Simulation summary

## Ge(111) with a single hydrogen atom chemisorbed on each first-layer germanium atom, etch step (*Ge)GeH2F + H2O(g) → *GeH + GeH2F(OH)(g) (H2O breaking the last Ge-Ge back bond), 1.25 nm² surface cell
rev-vdW-DF2//r²SCAN+rVV10 results
remark: not checked against measurements
E_ads of the reactant (negative if bound): -0.32 eV
energy of reaction for infinitely separated reactants and products: 0.31 eV
reaction energy from separated reactants to adsorbed products: 0.14 eV
desorption energy of the gas-phase product: 0.16 eV